Simulation summary

otherwise H-terminated Si(110), band of the bend of SiH bonded to Ge and two Si (2 modes per cell) at the reacting site after the step BH3(g) → BH2* + H* (at two bonded surface atoms (bare Ge and bare Ge)), cell area 1.3 nm²; r2SCAN+rVV10 (remark: the product may have lower forms); harmonic band position averaged over modes with intensities as weights: 627 cm^-1; harmonic wavenumber ν̃ of the deuterated analogue (D instead of H): 473 cm^-1